Computed values

O/Al(111) system at an applied strain of -4.5% / r²SCAN (our DFT code, four layers) / O adsorption energy at 1/4 ML -4.49 eV / O adsorption energy from 1/4 to 1/2 ML -4.50 eV / O adsorption energy from 1/2 to 1 ML -4.84 eV / change in work function at 1/4 ML -0.02 eV / upright O vibration at 1/4 ML 444 cm⁻¹
Si(110)/SiO₂ interface model A at -9.0% strain with C migrating along NH-Si(IV)-O around site 8 (NH substituted for one O, Si-O-Si angles 129° and 153°) / PET-MAD (a learned potential) / formation energy relative to the atom in crystalline Si 3.43 eV / energy change in the hop -0.161 eV
P for Si in plane 3 (site 1, with 2 Ge and 2 Si as neighbours) at a contact of amorphous Ti0.50(Si,Ge)0.50 on Si0.5Ge0.5, sample 9 / r²SCAN / volume added by the dopant 6.60 Å³ / energy left once the dopant is taken out 0.0028 eV / volume change left once the dopant is taken out, in size 0.35 Å³
reaction in which SnHF inserts into the bond between H₃Si and iodine / OrbMol (a learned potential, on PBE0 structures) / binding energy of the complex 40.86 kJ/mol / reaction energy -71.85 kJ/mol
Cu Σ5(210) GB with two C interstitials (sites 1 and 2) in a 3× supercell / PET-MAD (a learned potential) / segregation energy per defect -1.06 eV / boundary energy 0.184 J/m² / excess volume 0.620 Å
Σ9(221) boundary in iridium with phosphorus segregated to interstitial site 2 / LDA (SIESTA, on a learned potential's structure, single-ζ) / specific resistance 0.8004 fΩ m²
Ga for Si in plane 3 (site 1, with 4 Si as neighbours) at a contact of amorphous Ti0.33Si0.67 on Si, sample 1 / r²SCAN (VASP, relaxed) / segregation energy from the bulk -0.38 eV / shift of the electron barrier 0.413 eV / volume added by the dopant 0.741 Å³
Si-site Ga at the junction of amorphous Ti₀.₅₀(Si,Ge)0.50 with Si₀.₅Ge₀.₅ (wide sample no. 6, plane 2, site no. 3, local environment: 2 Ge, 2 Si) / a tunnelling model on r²SCAN (VASP, relaxed) / log10 of the contact resistivity in Ω cm² -9.25
B for Ge in plane 1 (site 3, with 1 Ti, 2 Ge and 1 Si as neighbours) at a contact of amorphous Ti0.33(Si,Ge)0.67 on Si0.5Ge0.5, sample 2 / a tunnelling model on r²SCAN (VASP, relaxed) / log10 of the contact resistivity in Ω cm² -9.04
S for Si in plane 2 (site 1, with 4 Si as neighbours) at a contact of amorphous Ti0.33Si0.67 on Si, sample 1 / r²SCAN / volume added by the dopant 1.37 Å³ / energy left once the dopant is taken out -9e-05 eV / volume change left once the dopant is taken out, in size 0.13 Å³
S for Ge in the film (site 8, with 4 Ti and 2 Ge as neighbours) at a contact of amorphous Ti0.50(Si,Ge)0.50 on Si0.5Ge0.5, wide sample 3 / r²SCAN (VASP, relaxed, k points: 3) / segregation energy from the bulk -3.41 eV / shift of the electron barrier -0.00622 eV / volume added by the dopant 1.61 Å³
a Σ5(310) grain boundary in Co with N in hole 1 / PET-OMATPES (a learned potential) / segregation energy per defect -0.426 eV / excess volume 0.360 Å